Calculated properties

| Compound | Symmetry | Case | Theory | Remark | A<sub>iso</sub>(⁶⁹Ga) [MHz] | Dipolar hyperfine coupling T(⁶⁹Ga) (A∥ = A<sub>iso</sub> + 2T) [MHz] |
|---|---|---|---|---|---|---|
| wurtzite GaN | P63mc | Mn on Ga's site next to interstitial F, charge -1, spin 2, about Cs symmetry, nucleus: Ga with 4 N at 1.96 to 2.01 Å and 1 F at 2.04 Å, 3.15 Å from the atom with the most spin, mean of 2 alike | hybrid DFT (HSE06) | the isotropic part lacks core polarization | 5.02 | 0.94 |
| β-Ga2O3 | C2/m | Be on Ga's site next to Ca on Ga's site, charge -1, spin 1/2, on the Ga site with 4 O at a mean 1.84 Å and the Ga site with 6 O at a mean 2.00 Å, about C1 symmetry, nucleus: Ga with 6 O at 1.92 to 2.06 Å, 2.06 Å from the atom with the most spin | hybrid DFT (HSE06) | the isotropic part lacks core polarization | -48.0 | 0.42 |
| zinc-blende gallium phosphide | - | P vacancy adjacent to an interstitial H atom, charge +1, spin 1/2, about Cs symmetry, nucleus: Ga with 4 P at 2.36 Å, 3.86 Å from the atom with the most spin | r2SCAN on HSE06 geometries | this charge is never the stable one; the isotropic part lacks core polarization; in a test radical the isotropic part was over 25% off the all-electron value | 84.9 | 5.44 |